Crystal	Symmetry	Method	Result
Ta2Ni9Ge	P4/mmm	DFT-r2SCAN	density of electronic states at εF 0.69 per eV per atom
ScTiCu4GaAl	P4/mmm	DFT-r2SCAN	unscreened Drude plasma energy 4.32 eV; energy of the lowest plasmon mode 14.89 eV; solar absorptance of an opaque sample 49 %; light transmittance τv of a 10 nm layer 37 %; spectral width of the indefinite-permittivity range 0.00 eV; avg. Im ε_inter for λ from 800 to 2500 nm 22